First-principles data

Li4Ti3Cr5O16 (No. 8) by PBE+U -> net spin moment 0.5 μ_B/atom
TaNbP2 (No. 187) by PBE (remark: without LO-TO splitting) -> top zone-centre optical mode 394 cm-1
Mg3Cd3SeTe5 (No. 156), +3.6% biaxial strain in the (10-10) plane, other dimensions held by PBE0@PBE -> calculated band gap Eg 1.9 eV
Ge3As4 (P-43m) by r²SCAN+SOC -> incompressibility 56 GPa
anhydrite (CaSO4), +0.5% biaxial strain in the (100) plane by PBEsol -> E(ε) − E(0) 0.145 meV/atom, avg. in-plane stress (+ = tension) 0.842 GPa
Re2Ag (Cmmm) by PET-MAD-S 1.6 (machine-learned potential) (remark: doubtful: it relaxed to a cell whose proportions differ from the given one's by over 8%) -> formation energy from the elements 0.7 eV atom⁻¹
SnSi2Ge3 (Imm2) by LDA (remark: doubtful: the gap is so narrow that the bands may be inverted) -> electron effective mass 0.25 m_0
Zn2SiMoO7 (Cm) by PBEsol -> hole eff. mass (directional harmonic avg.) 1.998 m_0
HfNbSi4 (No. 38) by WC -> N(E) within ~0.2 eV of EF 0.467 states/eV per atom
AlB2P3 (No. 63) by HSE06@PBE -> calculated band gap Eg 1.1 eV
TiSn2S5Se (No. 156), +1.5% uniaxial strain along [0001] by MACE-MPA-0+D3(BJ) (machine-learned potential) -> V/N 22 A^3/atom
InGa6AlN8 (No. 8) by PBEsol+D3(BJ) -> hole eff. mass (directional harmonic avg.) 0.516 m_0
Ta3Se4 (No. 12), on the lattice of Ta3Te4 by PBE -> ⟨dNN⟩ 2.648 Å, average distance from the Se site to its first coordination shell 2.825 Å
CrFePd6 (I4mm), +1.5% uniaxial strain along [110], other dimensions held by LDA (remark: doubtful: the run may have ended in a false, metastable or unconverged electronic or spin state) -> N(E) within ~0.2 eV of EF 1.801 states/eV per atom, spin polarisation in the vicinity of the Fermi level 22.85 %, maximum atom-resolved spin moment 2.478 μ_B, E(ε) − E(0) 3.413 meV/atom, σ (uniaxial, tension positive) 5.210 GPa
Ca2FeH6 (No. 225) by GW (G₀W₀@PBE) -> calculated band gap Eg 2.7 eV
Ba3SnO4, sheet, +2% uniaxial strain along a shortest lattice vector, other dimensions held by HSE06@PBE -> calculated Eg (direct) 1.644 eV